DFT results

crystal, system, functional, remark, result
CH3C(CH3)C(CH3)CH3 on Ru(0001), -, optB88-vdW//rev-vdW-DF2, the same calculation in rev-vdW-DF2 missed its lab check, chemisorption or physisorption energy (negative if bound) -1.15 eV; E_form using CH4 gas and H2 gas as references 3.31 eV
atomic O adsorbed on α-quartz SiO2(0001) with 9.7 geminal silanols per nm², coverage 0.70 per nm², ωB97M-V//r²SCAN+rVV10, "the same calculation in r2SCAN+rVV10 missed its lab check; at best metastable, as a reacted form is lower in r2SCAN+rVV10; a bond of the surface opens", "E_slab+ads − E_slab − E_ads,free -0.94 eV; energy of adsorption from half an isolated O2 molecule 1.73 eV"
"TaCl5 on mono-H-terminated Si(100)-(2×1), both dimer atoms carrying one H each", "coverage 0.85 per nm², intact", RPBE-D3//r²SCAN+rVV10, not checked against measurements, "E_slab+ads − E_slab − E_ads,free -0.71 eV"
AlMe2Cl on the clean (0001) surface of rhenium, "coverage 0.95 per nm², intact", vdW-DF2, "the same calculation in r2SCAN+rVV10 missed its lab check; counts from the monomer, though the vapour can be largely dimers; at best metastable, as a reacted form is lower in r2SCAN+rVV10", "E_slab+ads − E_slab − E_ads,free -0.99 eV"
"N2 on AlN(0001), top Al atoms three-quarters NH2-terminated and one-quarter NH3-terminated", "coverage 1.00 per nm², intact", ωB97M-V//r²SCAN+rVV10, not checked against measurements; the slab has an unscreened polarization field, "E_slab+ads − E_slab − E_ads,free -0.11 eV"
Mo((CH3)3CN)2(N(CH3)2)2 adsorbed on Mo(110) precovered with 4.6 O per nm², 1.75 nm² cell, RPBE//rev-vdW-DF2, the same calculation in rev-vdW-DF2 missed its lab check on clean surfaces, chemisorption or physisorption energy (negative if bound) 0.40 eV; change in E_ads with respect to the pristine surface (positive = less strongly bound) 0.83 eV
"SiH(NMe2)3 adsorbed on θ-TaN(0001), with a full layer of NH in the places of the next N", "coverage 1.12 per nm², intact", vdW-DF2, not checked against measurements; an idealized termination, "E_slab+ads − E_slab − E_ads,free -0.65 eV"
"TiF4 adsorbed on fluorinated α-Al2O3(0001), with 15.3 bridging F per nm²", "coverage 0.73 per nm², intact", HSE06-D3//r²SCAN+rVV10, not checked against measurements, "E_slab+ads − E_slab − E_ads,free -0.33 eV"
HfCl4 adsorbed on bare β-Si3N4(0001), "coverage 0.67 per nm², intact", HSE06-D3//r²SCAN+rVV10, "not checked against measurements; partly dissociated, with a bond stretched by over 18%; the surface is metastable, as it has a lower form", "E_slab+ads − E_slab − E_ads,free -6.36 eV"
iPr-dad adsorbed on Ni-terminated δ-Ni2Si(100) (axes b < a < c), "iPr-dad: 1,4-diisopropyl-1,4-diazabutadiene", optB88-vdW//rev-vdW-DF2, the same calculation in rev-vdW-DF2 missed its lab check, "chemisorption or physisorption energy (negative if bound) -2.63 eV; energy of formation from CH4(g), NH3(g) and H2(g) 5.55 eV"
BCl3 on C(100)-(2×1):H with one H per dimer carbon, "coverage 0.99 per nm², intact", rev-vdW-DF2//r²SCAN+rVV10, not checked against measurements, "E_slab+ads − E_slab − E_ads,free -0.29 eV"
H2 adsorbed on O-precovered Ir(111) with 5.8 O atoms per nm², 1.03 nm² cell, RPBE//rev-vdW-DF2, "the same calculation in rev-vdW-DF2 missed its lab check on clean surfaces; a stray imaginary mode, so a lower structure may lie near; an adsorbed state may be short-lived; only a state on top of the layer, and a chemisorbed one may have been missed", chemisorption or physisorption energy (negative if bound) 0.15 eV
"acetylacetone (enol) adsorbed on fluorinated bixbyite In2O3(111), with 3.4 bridging F per nm²", "coverage 0.56 per nm², intact", ωB97M-V//r²SCAN+rVV10, "not checked against measurements; at best metastable, as a reacted form is lower in r2SCAN+rVV10; a bond of the surface opens", "E_slab+ads − E_slab − E_ads,free -1.77 eV"
Si3H8 adsorbed on Si-terminated Mo3Si(110), -, r²SCAN+rVV10//rev-vdW-DF2, the same calculation in rev-vdW-DF2 missed its lab check, chemisorption or physisorption energy (negative if bound) -2.26 eV; E_form using SiH4 gas and H2 gas as references -2.07 eV
"Pt(MeCp)Me3 adsorbed on fluorinated monoclinic HfO2(001), with 7.6 bridging F per nm²", "coverage 0.95 per nm², intact", ωB97M-V//r²SCAN+rVV10, "not checked against measurements; one of several forms of this termination; the surface is metastable, as it has a lower form", "E_slab+ads − E_slab − E_ads,free -0.98 eV"
H2O adsorbed on Si-terminated tetragonal WSi2(112), -, optB88-vdW//rev-vdW-DF2, the same calculation in rev-vdW-DF2 missed its lab check, chemisorption or physisorption energy (negative if bound) -0.42 eV
O2_ad on the rhodium (111) facet already bearing Cp ligands at a surface density of 1.3 nm⁻², 1.57 nm² cell, r²SCAN+rVV10//rev-vdW-DF2, the same calculation in rev-vdW-DF2 missed its lab check on clean surfaces; the slab's lower magnetic state isn't used, chemisorption or physisorption energy (negative if bound) -1.85 eV
Hf(OiPr)4 adsorbed on bare Cu(111), "coverage 0.67 per nm², intact", vdW-DF2, "the same calculation in r2SCAN+rVV10 missed its lab check; counts from the monomer, though the vapour can be largely dimers", "E_slab+ads − E_slab − E_ads,free -1.04 eV"
CH3NCH2 adsorbed on N/Ti-terminated TiN(100), -, r²SCAN+rVV10//rev-vdW-DF2, the same calculation in rev-vdW-DF2 missed its lab check, "chemisorption or physisorption energy (negative if bound) -1.16 eV; energy of formation from CH4(g), NH3(g) and H2(g) 2.33 eV"
Ni(111) with adsorbed B2H6 and no other surface species or termination layer, "coverage 1.20 per nm², intact", vdW-DF2, "the same calculation in r2SCAN+rVV10 missed its lab check; at best metastable, as a reacted form is lower in r2SCAN+rVV10", "E_slab+ads − E_slab − E_ads,free -0.22 eV"
PH3 on hydroxylated bixbyite Y2O3(111) with 3.1 bridging OH per nm², "coverage 0.52 per nm², intact", ωB97M-V//r²SCAN+rVV10, not checked against measurements, "E_slab+ads − E_slab − E_ads,free -0.48 eV"
"adsorption structure of BH3 on bare, non-hydroxylated m-ZrO2(-111)", "coverage 0.75 per nm², intact", ωB97M-V//r²SCAN+rVV10, "not checked against measurements; counts from the monomer, though the vapour can be largely dimers", "E_slab+ads − E_slab − E_ads,free -2.30 eV"
pyridine adsorbed on bare anatase TiO2(101), "coverage 0.86 per nm², intact", RPBE-D3//r²SCAN+rVV10, -, "E_slab+ads − E_slab − E_ads,free -1.14 eV"
AlCl adsorbed on W(110), -, RPBE//rev-vdW-DF2, the same calculation in rev-vdW-DF2 missed its lab check, "chemisorption or physisorption energy (negative if bound) -2.52 eV; formation energy relative to Al(s), HCl(g) and H2(g) -2.18 eV"